[r2SCAN meta-GGA] NiTiSnS3 (space group P21/m): mean Bader charge (Ni) = 0.22 e, mean Bader charge (Ti) = 1.80 e, mean Bader charge (Sn) = 0.97 e, mean Bader charge (S) = -1.00 e
[r2SCAN meta-GGA] SrCaCuGa (space group Amm2): quadrupole coupling size (Ca) = 1.58 MHz, highest NQR line (Ca) = 0.313 MHz, field gradient Vzz (Cu) = -4.59 ×10²¹ V/m², field gradient's asymmetry (Cu) = 0.71, quadrupole coupling size (Cu) = 24.4 MHz, highest NQR line (Cu) = 13.2 MHz
[r²SCAN+rVV10] Ba2OS (space group Pnma) (remark: elastically unstable): elastic constant (C44) = -3.1 GPa, elastic constant (C55) = 17.9 GPa, elastic constant (C66) = 13.9 GPa
[r²SCAN+rVV10] Tl3Ce2PuS6 (space group C2/m): nearest neighbours (Pu–S) = 2.81 Å, nearest neighbours (Ce–S) = 2.85 Å, nearest neighbours (Tl–S) = 3.23 Å